bare, unpassivated amorphous InGaZnO4, N atom (bonded to 2 C and Ta; one of 3 alike) of intact adsorbed Ta(NMe2)5, surface concentration Γ = 0.86 nm⁻² by PBEsol ΔSCF on r²SCAN+rVV10 geometries (remark: its lab check passed, but had no case like this; one small patch, and a learned potential made the glass; partly dissociated, with a bond stretched by over 18%; at best metastable, as a reacted form is lower; a bond of the surface opens) -> core-level N 1s binding energy (from the vacuum level of the adsorbate-free surface, calibrated to one measured line) 403.63 eV
amorphous SiO2 with 4.1 OH per nm², tetrakis(dimethylamido)zirconium adsorbed on a full inhibitor layer of acetic acid (bound by AcOH + OH* → C2H3O2* + H2O; 3.4 per nm²), 1.45 nm² cell, gas at 10 Pa by transition-state theory on optB88-vdW//r²SCAN+rVV10 (remark: not checked against measurements; one patch of a glass that a learned potential made; the slab has a lower form; with estimated vibrations) -> log10 of the equilibrium fractional coverage by the intact molecule, ignoring reactions (250 °C) -6.7